Tl on top of a-HfO2
functional: r2SCAN with HSE06 band edges
remark: a learned potential made the glass; doubtful
p-type Schottky barrier: 4.051 eV

a-Be0.5Hf0.5O0.91N0.39 on a GaN substrate
functional: r2SCAN with hybrid band edges
remark: a learned potential made the glass
valence band discontinuity (barrier for holes): 0.094 eV

crystalline W3Pt on top of a-Al2O3, with 2 interfacial O atoms per nm²
functional: r2SCAN with HSE06 band edges
remark: a learned potential made the glass; doubtful
p-type Schottky barrier: 4.022 eV

crystalline HfMo on top of a-HfO2, with 7 interfacial O atoms per nm²
functional: r2SCAN with HSE06 band edges
remark: a learned potential made the glass; doubtful
p-type Schottky barrier: 4.335 eV

amorphous Mg2Y2O5 on 4H-SiC
functional: r2SCAN with hybrid band edges
remark: a learned potential made the glass
valence band discontinuity (barrier for holes): 2.528 eV

TcZr on top of a-ZrO2
functional: r2SCAN with HSE06 band edges
remark: a learned potential made the glass; doubtful
p-type Schottky barrier: 4.049 eV

largely disordered BaZr on top of a-HfO2, with 4.5 interfacial O atoms per nm²
functional: r2SCAN with HSE06 band edges
remark: a learned potential made the glass; doubtful
p-type Schottky barrier: 4.649 eV

crystalline W3Nb on top of a-HfO2
functional: r2SCAN with HSE06 band edges
remark: a learned potential made the glass; doubtful
p-type Schottky barrier: 3.909 eV